DFT results

rhombohedral BaTiO3 (space group R3m), Gd on Ba's site by r2SCAN => r_min(Gd–O), charge state q = +1 2.33 Å, off-centre displacement of the Gd atom at charge +1 0.44 Å